{"formula": "Pt4SrP6", "sg": "C2/c", "xc": "DFT-PBEsol", "atomic volume [Å³/atom]": 17.1}
{"formula": "PdCo2Ti8Sb4", "sg": "C2", "xc": "DFT-r2SCAN", "D(E) averaged from about 0.4 eV below to about 0.4 eV above EF [states/eV per atom]": 0.855}
{"formula": "Fe2O3", "case": "(100) film, about 10 Å thick, with V for the outermost Fe", "xc": "DFT-PBEsol", "E_vac − EF [eV]": 5.25}
{"formula": "Co4Cu5", "sg": "I4/mmm", "xc": "DFT-PBEsol", "D(E) averaged from about 0.4 eV below to about 0.4 eV above EF [states/eV per atom]": 0.869, "spin polarization near EF [%]": -63.06, "largest local magnetic moment (spin contribution) [μ_B]": 1.567}
{"formula": "Au4Ti", "sg": "I4/m", "case": "Au-site Al, 25% Al doping", "xc": "DFT-r2SCAN", "c lattice constant [Å]": 4.560, "doped-site bond distance d_avg, averaged over the 12 nearest neighbours [Å]": 2.907, "change in average atomic volume [%]": -1.636}
{"formula": "BaPb2Br3I3", "sg": "P-6", "xc": "PET-OMat-S+D3(BJ) (machine-learned potential)", "bulk elastic modulus [GPa]": 34}
{"formula": "Sn5Cu4Au2Pd", "sg": "P3m1", "case": "neutral Pd antisite on the Sn site (site 5 of 5), 36-atom host supercell", "xc": "DFT-r2SCAN", "average nearest-neighbor outward relaxation at the defect site [Å]": -0.040, "displacement d_max of the most displaced host atom [Å]": 0.167}
{"formula": "SiS2", "sg": "P42/nmc", "xc": "DFT (LDA)", "hole effective mass mh* harmonically averaged over directions [m_e]": 0.892}
{"formula": "Pd5Zr3", "sg": "P4/mmm", "case": "neutral Zr antisite on the Pd site (site 2 of 3), 32-site supercell, μ_Zr at the Zr-rich limit", "xc": "MACE-MPA-0 (machine-learned potential)", "defect formation enthalpy ΔHf [eV]": 0.44}
{"formula": "La2IrIn8", "sg": "Cmmm", "case": "Hf substituting for La, 1 in 6", "xc": "MS0", "D(E) averaged from about 0.4 eV below to about 0.4 eV above EF [states/eV per atom]": 0.377}
{"formula": "PbGe2F6", "sg": "C2/m", "case": "(010) face, 6.9-Å-thick slab", "xc": "HISS+SOC", "remark": "doubtful: it includes the strain energy of another functional's geometry", "E_surf [J m⁻²]": -0.04}
{"formula": "Ni5Ru2Ge2Si2", "sg": "P3m1", "case": "Ni-site Co (next to 1 Ge, 3 Ni, 6 Ru and 4 Si), substituted fraction x = 1/15", "xc": "DFT-r2SCAN", "D(E) averaged from about 0.4 eV below to about 0.4 eV above EF [states/eV per atom]": 0.607}
{"formula": "GaLa3", "sg": "P63/mmc", "case": "Ga-site Al, substituted fraction x = 1/6", "xc": "DFT-HSE06", "D(E) averaged from about 0.4 eV below to about 0.4 eV above EF [states/eV per atom]": 0.824}
{"formula": "Ga2CuPtSr", "sg": "P4/nmm", "case": "Ga-site Zn (5-fold site), 25% Zn doping", "xc": "DFT-PBEsol", "D(E) averaged from about 0.4 eV below to about 0.4 eV above EF [states/eV per atom]": 0.455}
{"formula": "Ni5Mn", "sg": "P-62m", "xc": "DFT-r2SCAN", "a-axis length [Å]": 4.343, "c lattice constant [Å]": 4.038, "mass per unit volume [g cm⁻³]": 8.771, "average nearest-neighbor distance [Å]": 2.470, "minimum atomic pair distance r_min [Å]": 2.459}
{"formula": "ordered In0.5Ga0.5Te", "case": "In-site Pb in a sheet, substituted fraction x = 1/9", "xc": "DFT-HSE06", "remark": "doubtful: it includes the strain energy of another functional's geometry", "energy of substitution [eV]": 1.28}
{"formula": "Ni9ScGe2", "sg": "P4/mmm", "case": "Ge-site Sn, substituted fraction x = 1/8", "xc": "DFT-r2SCAN", "D(E) averaged from about 0.4 eV below to about 0.4 eV above EF [states/eV per atom]": 0.762}
{"formula": "Al2Ru3Ta", "sg": "P4/mmm", "xc": "DFT-r2SCAN", "enthalpy of formation [eV per atom]": -0.75}
{"formula": "Al6Cu", "sg": "I4/mmm", "case": "(001) face, 13.4-Å-thick slab", "xc": "TM", "remark": "doubtful", "E_vac − EF [eV]": 4.34}
{"formula": "MoV2TiO10", "sg": "P4", "case": "neutral missing O atom (next to 1 Mo), vs. pure elements, 28 atoms/cell", "xc": "DFT-r2SCAN", "defect formation enthalpy ΔHf [eV]": 4.05}
{"formula": "Ba3Y4O9", "sg": "R3", "case": "K substituting for Y (site 2 of 4), 1 in 8", "xc": "MACE-MPA-0+D3(BJ) (machine-learned potential)", "remark": "doubtful", "energy of substitution [eV]": 7.72}
{"formula": "ScBa2O4", "sg": "I4/mmm", "case": "(001) face, 13.2-Å-thick slab", "xc": "OFR2", "D(E) averaged from about 0.2 eV below to about 0.2 eV above EF [states/eV per atom]": 1.239}
{"formula": "SnGaIr2Ba", "sg": "P4/nmm", "case": "(100) face, 4.4-Å-thick slab", "xc": "DFT-HSE06", "remark": "doubtful: it includes the strain energy of another functional's geometry", "E_surf [J m⁻²]": 0.77}
{"formula": "Hf4O", "sg": "R-3", "case": "neutral Hf vacancy (14-fold site), 30-atom cell", "xc": "DFT-r2SCAN", "remark": "doubtful: the moment doesn't fit the electron count, so bands are partly filled on this k-mesh", "total magnetic moment per cell [μ_B]": 0.913, "largest local magnetic moment (spin contribution) [μ_B]": 0.102}